DFT results

Crystal, Case, Theory, Remark, "E_th (thermochemical, 0 K) [eV]"
electron-induced ion-pair dissociation of gaseous ZnCl(NiPr2) into the ZnCl⁻ anion and a rearranged NiPr2⁺ cation, -, PBE0-D3(BJ)//ωB97X-D3(BJ), not checked against measurements, 5.98
the gas-phase dissociative ionization e⁻ + Nb(NtBu)Cl2 → NbCl2⁺ + NtBu + 2 e⁻, -, ωB97M-V//ωB97X-D3(BJ), not checked against measurements, 13.28
gas-phase dissociative ionization e⁻ + HfCl2(NMe2)2 → HfCl2(NMe2) + NMe2⁺ + 2 e⁻, -, B2GP-PLYP-D3(BJ)//ωB97X-D3(BJ), "not checked against measurements; a ground state's spin is unsure; the ion is taken intact, though it has a lower isomer", 13.06
the gas-phase dissociative ionization e⁻ + InMe2(SiCl3) → InMe2⁺ + SiCl3 + 2 e⁻, -, r2SCAN-D4//ωB97X-D3(BJ), not checked against measurements, 8.46
dissociative attachment process e + GeF2Br2 → F⁻ + GeFBr2 in the gas phase, -, r2SCAN-D4//ωB97X-D3(BJ), not checked against measurements, 1.68
reaction MnOCl(g) + e⁻ → MnO⁺(g) + Cl⁻(g) + e⁻, -, CCSD(T)//ωB97X-D3(BJ), not checked against measurements, 8.86
gas-phase dissociative electron attachment e⁻ + Ge(NMe2)4 → Ge(NMe2)3⁻ + NMe2, -, ωB97M-V//ωB97X-D3(BJ), not checked against measurements, 1.26
gas-phase dissociative electron attachment e⁻ + AsMe3 → AsMe2⁻ + CH3, -, r2SCAN-D4//ωB97X-D3(BJ), not checked against measurements, 1.95
gas-phase dissociative electron attachment e⁻ + SnCl2(OMe2) → SnCl(OMe2) + Cl⁻, -, r2SCAN-D4//ωB97X-D3(BJ), not checked against measurements, 0.57
the gas-phase dissociative ionization e⁻ + SiF(OEt) → Si(OEt) + F⁺ + 2 e⁻, -, PBE0-D3(BJ)//ωB97X-D3(BJ), not checked against measurements, 23.72
PtO⁻ + Br dissociation channel of electron attachment to an isolated PtOBr molecule, -, r2SCAN-D4//ωB97X-D3(BJ), not checked against measurements; a ground state's spin is unsure, 0.96
EI fragmentation CF3CHFCF3 + e⁻ → [CF3]⁺ + CF3CHF + 2e⁻ (gas phase), "parent molecule: 1,1,1,2,3,3,3-heptafluoropropane", PBE0-D3(BJ)//ωB97X-D3(BJ), -, 12.81
gas-phase dissociative electron attachment e⁻ + SnMe3(SiMe3) → SnMe3⁻ + SiMe3, -, ωB97M-V//ωB97X-D3(BJ), not checked against measurements, 1.42
gas-phase dissociative ionization e⁻ + CuMe → Cu⁺ + CH3 + 2 e⁻, -, PBE0-D3(BJ)//ωB97X-D3(BJ), not checked against measurements, 10.29
the gas-phase ion-pair formation e⁻ + Sn(CH2tBu)Cl3 → Sn(CH2tBu)Cl2⁺ + Cl⁻ + e⁻, -, B2GP-PLYP-D3(BJ)//ωB97X-D3(BJ), not checked against measurements, 7.53
Fe(CO)3⁻ + Cl dissociation channel of electron attachment to an isolated FeCl(CO)3 molecule, -, PBE0-D3(BJ)//ωB97X-D3(BJ), not checked against measurements; a ground state's spin is unsure, 1.89